First-principles data

formula & symmetry & system & experiment & functional & remark & result \\
\hline
CaCuGaP2 & I-4m2 & - & - & WC & - & lowest optical phonon at the zone centre (negative if imaginary) 93.06 cm⁻¹ \\
tetragonal SnGeO$_2$ & P4mm & - & - & HSE06@PBE & - & theoretical band gap 1.14 eV \\
trigonal In$_3$GaSe$_2$S$_2$ & P3m1 & +1.5% equibiaxial strain in (0001) & - & PET-OMat-S+D3(BJ) (machine-learned potential) & - & energy relative to the unstrained cell 3.099 meV/atom; mean in-plane stress, positive in tension 1.234 GPa \\
SnSb$_2$Te$_4$ & - & two-dimensional structure, biaxial in-plane strain ε = +3% & - & PET-MAD-S 1.6 (machine-learned potential) & - & energy relative to the unstrained cell 9.802 meV/atom; mean in-plane stress, positive in tension 2.125 N/m \\
PTaC2 & P63mc & - & - & PBE+D3(BJ) & - & density of states within about 0.2 eV of the Fermi level 0.697 states/eV per atom \\
tetragonal MnFeNi$_4$Pt$_2$ & P-4m2 & - & - & PET-OMat-S (machine-learned potential) & - & volume 12.5 Å³ per atom \\
LuV6Si6 & P6/mmm & - & - & GGA-PBE & - & theoretical gap between filled and empty bands at the mesh's k-points, which can be wider than the band gap (0 if under 0.1 eV) 0.00 eV \\
Hg2Ca2AsSb & P4mm & - & - & rVV10 & - & formation energy -0.53 eV per atom \\
Si2GeC & P1 & - & - & r2SCAN meta-GGA & - & volume 15.1 Å³ per atom \\
rhombohedral MgPbSSe & R3m & -2.4% equibiaxial strain in (11-20) & - & HSE06@PBE & - & theoretical band gap 1.16 eV \\
lithium niobate-type TiFeO$_3$ & - & +2.25% equibiaxial strain in (0001) & - & GGA-PBEsol & doubtful & density of states within about 0.2 eV of the Fermi level 0.423 states/eV per atom; spin polarisation near the Fermi level -100 % \\
HfZrO4 & P-4m2 & - & - & DFT-LDA & - & lattice constant a 3.547 Å; lattice constant c 5.107 Å; density 8.624 g/cm³; mean distance to the nearest neighbour 2.060 Å; shortest distance from Hf to its first shell of neighbours 2.057 Å; longest distance from Hf to its first shell of neighbours 2.322 Å \\
rhombohedral Y$_2$Ru$_3$Ni & R-3m & +3% equibiaxial strain in (11-20) & - & GGA-PBEsol & - & volume 17.0 Å³ per atom \\
orthorhombic TaGeSi & Fdd2 & - & - & r2SCAN meta-GGA & - & density of states within about 0.2 eV of the Fermi level 0.252 states/eV per atom \\
rhombohedral MgSnN$_2$ & R3m & at 2.5 GPa & - & WC & - & volume 13.9 Å³ per atom \\
SnSiSb2 & P4/mmm & - & - & MACE-MPA-0 (machine-learned potential) & without LO-TO splitting & highest zone-center phonon 103 cm⁻¹ \\
B1 LaP & - & (001)-plane biaxial strain: +2.4%, cell clamped out of plane & - & PBE0 & doubtful: the step to a band edge, which was taken from another method's bands, may not hold here & theoretical band gap 0.85 eV \\
orthorhombic RbSrVO$_3$ & Cmce & - & - & PBE+U & - & volume 17.9 Å³ per atom \\
tetragonal SnZnO$_2$ & P4mm & at 4 GPa & - & rev-vdW-DF2 & - & volume 14.5 Å³ per atom \\
monoclinic W$_3$Ti$_4$MoSi$_8$ & Pm & - & - & r2SCAN meta-GGA & - & density of states within about 0.4 eV of the Fermi level 0.583 states/eV per atom \\
monoclinic InSc$_3$O$_6$ & Pm & - & - & r2SCAN meta-GGA & - & electron effective mass 0.53 electron masses \\
tetragonal WAs$_2$ & I4/mmm & - & - & PET-OMAD-S (machine-learned potential) & - & volume 18.3 Å³ per atom \\
trigonal Se & P3221 & - & highest zone-centre phonon 237 cm⁻¹ (trigonal selenium, single crystal, A1, Raman) & PBE+D3(BJ) & without LO-TO splitting & highest zone-center phonon 203 cm⁻¹ \\
Zr3C2N & P6322 & - & - & r2SCAN+D3(BJ)-ATM & doubtful: it includes the strain energy of another functional's geometry & formation energy -1.22 eV per atom \\